- CrB-type BNb [Cmcm]: phonons alone in r²SCAN, at 300 K electron λ_mfp (300 K, r2SCAN, any SOC correction applied) 16.2 nm, intrinsic (phonon-limited) resistivity ρ at 300 K 9.69 micro-ohm cm [measured: resistivity = 64.5 μΩ cm (rhombic)]
- Ta3NbC4 [Cmmm]: the Boltzmann equation for a metal (on r²SCAN's electron-phonon coupling, with PBEsol's spin-orbit correction) electron λ_mfp (300 K, r2SCAN, any SOC correction applied) 3.5 nm, intrinsic (phonon-limited) resistivity ρe-ph at T = 300 K (r²SCAN plus SOC correction, if any) 23.46 micro-ohm cm, r2SCAN square-wire resistivity ρ (w = 8 nm, T = 300 K, any SOC correction included) 28.5 micro-ohm cm, r2SCAN Drude scattering time τ of electrons at 300 K, including any SOC correction 3.8 fs, resistivity anisotropy ρ_max/ρ_min 1.11, smallest principal value of the phonon-limited resistivity tensor at 300 K 22.32 micro-ohm cm
- Ta3Al2C [P4132]: the Boltzmann equation for a metal (on r²SCAN's electron-phonon coupling, with PBEsol's spin-orbit correction) electron λ_mfp (300 K, r2SCAN, any SOC correction applied) 4.6 nm, intrinsic (phonon-limited) resistivity ρe-ph at T = 300 K (r²SCAN plus SOC correction, if any) 96.31 micro-ohm cm, r2SCAN square-wire resistivity ρ (w = 8 nm, T = 300 K, any SOC correction included) 152.5 micro-ohm cm, τ_Drude(300 K) 13.6 fs, ρ_max/ρ_min over directions (r2SCAN, SOC-corrected where applicable) 1.00, minimum over directions of the phonon-limited resistivity ρ at 300 K (r2SCAN, with SOC correction if any) 96.31 micro-ohm cm
- Sc3AlB4 [Pmmm]: phonons alone in r²SCAN, at 300 K electron λ_mfp (300 K, r2SCAN, any SOC correction applied) 12.3 nm, intrinsic (phonon-limited) resistivity ρ at 300 K 16.02 micro-ohm cm
- B3Ir [P63/mmc]: the Boltzmann equation for a metal (on r²SCAN's electron-phonon coupling, with PBEsol's spin-orbit correction) electron λ_mfp (300 K, r2SCAN, any SOC correction applied) 2.7 nm, intrinsic (phonon-limited) resistivity ρe-ph at T = 300 K (r²SCAN plus SOC correction, if any) 29.27 micro-ohm cm, r2SCAN square-wire resistivity ρ (w = 8 nm, T = 300 K, any SOC correction included) 16.7 micro-ohm cm, r2SCAN Drude scattering time τ of electrons at 300 K, including any SOC correction 3.8 fs, resistivity anisotropy ρ_max/ρ_min 4.20, smallest principal value of the phonon-limited resistivity tensor at 300 K 14.41 micro-ohm cm
- Si3SnZr2 [Pmmn]: the Boltzmann equation for a metal (on r²SCAN's electron-phonon coupling, with PBEsol's spin-orbit correction) electron λ_mfp (300 K, r2SCAN, any SOC correction applied) 10.2 nm, intrinsic (phonon-limited) resistivity ρe-ph at T = 300 K (r²SCAN plus SOC correction, if any) 28.62 micro-ohm cm, r2SCAN square-wire resistivity ρ (w = 8 nm, T = 300 K, any SOC correction included) 44.7 micro-ohm cm, r2SCAN Drude scattering time τ of electrons at 300 K, including any SOC correction 15.5 fs, resistivity anisotropy ρ_max/ρ_min 4.23, smallest principal value of the phonon-limited resistivity tensor at 300 K 20.38 micro-ohm cm
- Nb5Si3B [P63/mcm]: phonons alone in r²SCAN, at 300 K electron λ_mfp (300 K, r2SCAN, any SOC correction applied) 4.4 nm, intrinsic (phonon-limited) resistivity ρe-ph at T = 300 K (r²SCAN plus SOC correction, if any) 39.89 micro-ohm cm
- As2SrTc4 [Cmmm]: phonons alone in r²SCAN, at 300 K electron λ_mfp (300 K, r2SCAN, any SOC correction applied) 4.1 nm, intrinsic (phonon-limited) resistivity ρ at 300 K 45.83 micro-ohm cm
- Sc2Mg2Ag [I4/mmm]: phonons alone in r²SCAN, at 300 K electron λ_mfp (300 K, r2SCAN, any SOC correction applied) 5.3 nm, intrinsic (phonon-limited) resistivity ρ at 300 K 31.12 micro-ohm cm
- CaGaGe [P3m1]: phonons alone in r²SCAN, at 300 K electron λ_mfp (300 K, r2SCAN, any SOC correction applied) 2.8 nm, intrinsic (phonon-limited) resistivity ρe-ph at T = 300 K (r²SCAN plus SOC correction, if any) 82.02 micro-ohm cm
- GaN2Sc3 [P63/mmc]: phonons alone in r²SCAN, at 300 K electron λ_mfp (300 K, r2SCAN, any SOC correction applied) 4.9 nm, intrinsic (phonon-limited) resistivity ρe-ph at T = 300 K (r²SCAN plus SOC correction, if any) 49.10 micro-ohm cm
- CuSi [Immm]: phonons alone in r²SCAN, at 300 K electron λ_mfp (300 K, r2SCAN, any SOC correction applied) 17.5 nm, intrinsic (phonon-limited) resistivity ρe-ph at T = 300 K (r²SCAN plus SOC correction, if any) 7.44 micro-ohm cm